Simulation summary

Crystal; Space group; System; Theory; Remark; Result
baddeleyite (ZrO2); -; tantalum atom occupying a zirconium lattice site complexed with a silicon atom occupying a zirconium lattice site, net charge +1 e; r2SCAN meta-GGA; such values missed their lab check, which had only other elements; "initial-state Zr 3d binding-energy shift from the perfect crystal (one atom 2.9 Å from the defect's centre) 0.40 eV; initial-state Zr 3d binding-energy shift from the perfect crystal (one atom 4.0 Å from the defect's centre) 0.40 eV; initial-state Zr 3d binding-energy shift from the perfect crystal (one atom 4.5 Å from the defect's centre) 0.44 eV; initial-state Zr 3d binding-energy shift from the perfect crystal (one atom 4.7 Å from the defect's centre) 0.08 eV"
HfZrO4; Pc; titanium atom occupying a hafnium lattice site complexed with a magnesium atom occupying a hafnium lattice site, polar orthorhombic phase, alternating Hf/Zr (001) layers, charge state 0; r2SCAN meta-GGA; such values missed their lab check, which had only other elements; "initial-state Zr 3d binding-energy shift from the perfect crystal (one atom 4.5 Å from the defect's centre) -0.11 eV; initial-state Zr 3d binding-energy shift from the perfect crystal (one atom 4.9 Å from the defect's centre) 0.38 eV"